compound & space group & functional & theoretical energy gap [eV] & lab value \\
\hline
Na$_2$HfGeO$_5$ & P2$_1$2$_1$2$_1$ & DD-RSH-CAM with spin-orbit coupling & 6.9 & - \\
AuSc$_{15}$Ge$_8$Se$_{32}$ & C2/m & HSE06 & 0.7 & - \\
Rh2O3(II)-type gallium oxide & - & HSE06 & 4.3 & Ga2O3 (phase not stated): band gap = 4.8 eV (native surface oxide on Ga) \\
Pd2PBr & P-4m2 & HSE06 & 0.0 & - \\